amorphous phase of In-Ga-Zn-O with 5:1:6 cation stoichiometry, O atom (bonded to 3 In and 1 Zn; 2.68 Å from the defect) at interstitial H (charge -1; as H on metal; nearest metals In at 1.8 Å, Zn at 2.2 Å, Zn at 2.5 Å, Zn at 3.2 Å and In at 3.3 Å); r2SCAN (remark: not checked against measurements; a learned potential made the glass; usually not the lowest form at this charge; without the cell's charged background, about 0.2 eV higher per unit of positive charge; with the core hole its sign may differ); initial-state O 1s binding-energy shift (relative to its element's mean in the defect-free film) -0.31 eV; initial-state O 1s binding-energy shift (relative to the same atom without the defect) -0.32 eV
SiN dissociation step on Co/Si-terminated CoSi(100) (SiN(a) → N(a) + Si(a)); harmonic transition-state theory on r²SCAN+rVV10//rev-vdW-DF2 (remark: the same calculation in rev-vdW-DF2 missed its lab check on barriers; the energy of spin polarization is rev-vdW-DF2's; the saddle has no imaginary mode on a rigid slab; the slab's lower magnetic state isn't used); log10 of the backward rate constant in s⁻¹ (300 °C, per site at unit coverages) 8.0
amorphous InGaZnO4 bearing 6.9 OH groups per square nanometer, N atom (bonded to 2 C and Si) of intact adsorbed SiH(NMe2)3, at a coverage of 0.86/nm²; r²SCAN ΔSCF on r²SCAN+rVV10 geometries (remark: not checked against measurements; one small patch, and a learned potential made the glass; the surface is metastable, as it has a lower form; at best metastable, as a reacted form is lower); core-level N 1s binding-energy shift (relative to N bonded to 2 C and Si in gaseous SiH(NMe2)3) -1.03 eV; initial-state part of the N 1s shift (relative to N bonded to 2 C and Si in gaseous SiH(NMe2)3) -0.10 eV; final-state (screening) part of the N 1s shift (relative to N bonded to 2 C and Si in gaseous SiH(NMe2)3) -0.93 eV
pristine tungsten (110) substrate, C atom (bonded to H, 2 C and Ru, and to W of the surface; one of 2 alike) of intact adsorbed Ru(EtCp)2, at a coverage of 0.88/nm²; r²SCAN ΔSCF on r²SCAN+rVV10 geometries (remark: its lab check passed, but had no case like this; partly dissociated, with a bond stretched by over 18%); core-level C 1s binding energy (from the Fermi level, calibrated to one measured line) 284.46 eV
amorphous In-Ga-Zn oxide (In:Ga:Zn = 3:1:1), O atom (bonded to 2 In, 1 Ga and 1 Zn; 2.96 Å from the defect) at an O vacancy holding one H (charge -1; as H on metal; the missing O was bonded to 2 In and 1 Zn; nearest metals Ga at 1.1 Å, Zn at 1.8 Å, Zn at 2.0 Å, In at 3.3 Å and Zn at 3.4 Å); LAK on r²SCAN geometries (remark: such values missed their lab check; a learned potential made the glass; it may ionize in a larger cell; metals trap two of the electrons, and in HSE06 such forms are almost never as stable as charge +1); quadrupole coupling C_Q of ¹⁷O -3.01 MHz
Nb(110) with 4.9 Cl per nm² on its terrace, etch step *NbCl2 + *Cl → NbCl3(g) (the Nb is an adatom, and takes Cl from the terrace), 1.23 nm² cell; RPBE//r²SCAN+rVV10 (remark: not checked against measurements; the open-shell product is less sure); reaction energy (to the separated products) 2.85 eV; desorption energy of the gaseous product 2.65 eV
gas-phase dissociative electron attachment e⁻ + Hf(NH2)(NMe2)2 → Hf(NH2)(NMe2) + NMe2⁻; PBE0-D3(BJ)//ωB97X-D3(BJ) (remark: not checked against measurements); thermochemical threshold energy at 0 K 3.41 eV
Cu (Fm-3m), interstitial F, under 1 bar each of HF and H2, if no compound forms; PBEsol on rescaled r²SCAN geometries (remark: not checked against measurements); log10 of the solubility in F atoms per host atom (100 °C) -50.1; log10 of the solubility in F atoms per host atom (400 °C) -29.7; log10 of the solubility in F atoms per host atom (800 °C) -20.1
Ti(OMe)4 adsorbed on a free monolayer of MoS2, molecular adsorbate, areal density 0.72 nm⁻²; ωB97M-V//r²SCAN+rVV10 (remark: not checked against measurements; counts from the monomer, though the vapour can be largely dimers); adsorption energy (negative if bound) -0.75 eV
an adlayer of CH3O on Hf/N-terminated HfN(100), 1.03 nm² cell; rev-vdW-DF2 (remark: not checked against measurements; the surface itself rearranges; lies above a mixture of thinner and denser layers in rev-vdW-DF2; the program warned about an electronic state); mean formation energy per adsorbate (10.7 per nm², against CH4(g), H2O(g) and H2(g)) -0.40 eV
glassy Al2O3, reaction Al-O + NH3 → Al-NH2 + H-O of one molecule with one Al-O bond, before exposure to the molecule, at a single typical 1.82 Å bond, target Al 5-fold coordinated by O, leaving O 3-fold by Al at 118° and 132° to the bond; r²SCAN+rVV10 (remark: a learned potential made the glass); Bader charge of the attacked Al 2.51 e; Bader charge of the leaving O -1.66 e
gas-phase reaction Ru(EtCp)(dmpd) + H2 → Ru(EtCp)H + Hdmpd, dmpd: 2,4-dimethylpentadienyl; ωB97M-V//PBE0-D3(BJ) (remark: not checked against measurements; the saddle lies below the separated products; oxidative addition wasn't searched); activation enthalpy at 298 K (one step, from separated reactants) 192.5 kJ/mol; Gibbs energy of activation at 298 K and 1 bar (one step, from separated reactants) 226 kJ/mol; Gibbs energy of activation at 500 K and 1 bar (one step, from separated reactants) 250 kJ/mol; Gibbs energy of activation at 700 K and 1 bar (one step, from separated reactants) 275 kJ/mol
clean NiAl(110) surface, C atom (bonded to 2 H and C, and to Ni of the surface; one of 2 alike) of intact adsorbed C2H4, at a coverage of 1.08/nm²; PBEsol ΔSCF on r²SCAN+rVV10 geometries (remark: not checked against measurements); core-level C 1s binding-energy shift (relative to C bonded to 2 H and C in gaseous C2H4, after adding the adsorbate-free surface's work function) -2.06 eV
polar orthorhombic (Pca21) ZrO2 with Nd on 6.25% of the cation sites and compensating vacancies on 1.56% of the O sites, (001) film at +2% biaxial strain, one quasi-random Zr30Nd2O63 cell, single domain, axis 1 the long one and 3 along the polarization as counted from fluorite; PBEsol (remark: not checked against measurements); piezoelectric constant e33 -2.14 C/m²; piezoelectric constant e31 -2.75 C/m²; piezoelectric constant e32 -2.10 C/m²; piezoelectric constant e15 -0.57 C/m²; piezoelectric constant e24 0.55 C/m²
CaNi12B6 (R-3m); r2SCAN; lattice constant a (hexagonal axes) 9.449 Å; lattice constant c (hexagonal axes) 7.325 Å
restructured a-Si3N4 with NH2 and NH groups after adsorption of 0.9 HF molecules per nm², 1.16 nm² surface cell; r²SCAN+rVV10 (remark: a rebuilt layer, which a real surface needn't reach; one patch of a glass that a learned potential made); mean Bader charge before the modification (surface Si bonded to 1 F of the added atoms) 3.19 e; mean Bader charge after the modification (surface Si bonded to 1 F of the added atoms) 3.25 e; mean length of the intact back bonds to N before the modification (surface Si bonded to 1 F of the added atoms) 1.744 Å; mean length of the intact back bonds to N after the modification (surface Si bonded to 1 F of the added atoms) 1.733 Å